Compound & Space group & Case & Functional & Remark & Result \\
\hline
PI$_5$ & #129 & - & r2SCAN+D3(BJ) & - & average volume per atom 40.0 Å³/atom \\
Sr$_2$TeI$_2$ & #166 & - & LDA & - & bulk modulus B 23 GPa \\
Zr3O & P-31c & on the lattice of Ti3O & HSE06 & - & calculated band-gap energy 0.00 eV \\
TiAg2Al & P4/mmm & - & HSE06 & without LO-TO splitting & ω$_{max}$(Γ) 233 1/cm \\
InSbS2 & R3m & +1.5% biaxial strain in the (0001) plane & r2SCAN+rVV10 & - & cell parameter a 3.959 Å; unit-cell parameter c 22.93 Å; ρ$_{calc}$ 4.811 g/cm³; average nearest-neighbor distance ⟨d$_{NN}$⟩ 2.787 Å; minimum first-shell distance around Sb 2.692 Å; first-shell Sb bond distance (max.) 2.872 Å \\
hafnium tantalum oxide (HfTaO$_4$) & #12 & - & GGA-PBEsol & - & average volume per atom 13.7 Å³/atom \\
hafnium tantalum nitride (Hf$_2$Ta$_3$N$_4$) & #164 & - & PET-OMat-S (machine-learned potential) & - & average volume per atom 12.1 Å³/atom \\
zirconium boride (Zr$_2$B$_3$) & #63 & -1% [001] uniaxial strain & GGA-PBEsol & - & mean density of states in a window of roughly ±0.2 eV centred on E$_F$ 0.385 states/eV per atom; strain energy per atom 1.763 meV atom⁻¹; axial stress under uniaxial loading (tensile positive) -4.941 GPa \\
sodium indium arsenide (NaInAs) & #12 & - & HSE06 & - & calculated minimum direct energy gap 0.778 eV \\
cerium tungsten oxide (CeWO$_4$) & #15 & - & GGA-PBEsol & - & mean density of states in a window of roughly ±0.4 eV centred on E$_F$ 1.448 states/eV per atom; spin polarization near E$_F$ 45.23 %; largest atomic spin magnetic moment 0.551 μB \\
SrCaS2O8 & R-3 & - & GGA-PBEsol & - & bulk modulus B 57 GPa \\
potassium niobium selenide (KNbSe$_2$) & #194 & - & optB88-vdW & - & c$_{33}$ 125.3 GPa; c$_{44}$ 38.75 GPa; ν$_{VRH}$ 0.234; longitudinal sound velocity v$_l$ (polycrystalline) 4.659 km s⁻¹; polycrystalline transverse sound velocity 2.744 km s⁻¹; Debye temperature derived from elastic moduli 317.4 K \\
titanium selenide (TiSe$_3$) & #63 & - & r2SCAN+D3(BJ) & - & formation energy per atom -0.96 eV per atom \\
BeMn3Te4 & P-4m2 & - & EV93 & - & largest atomic spin magnetic moment 4.241 μB \\
CdZn$_2$STe$_2$ & #21 & - & HSE06 & - & formation energy per atom -0.49 eV per atom \\
BaMn$_2$NP & #63 & at 10 GPa & PBEsol+DMFT & not the ground state & largest screened d-shell local moment in the paramagnetic phase 1.479 μB; instantaneous d-shell moment (maximum over sites) 2.454 μB; mass enhancement factor 3.128 \\